an O vacancy near the interface of amorphous Al2O3 on SnO(001) (6.1 Å into the amorphous Al2O3 from interface 2, at a site bonded to 3 Al) was studied in r²SCAN+rVV10 (remark: one site in one model; one charge is only metastable; not converged with the cell's size; a lower structure may be missing; the same calculation in HSE06 missed its lab check), where its transition level above valence band of SnO (+2/0) equals 0.41 eV.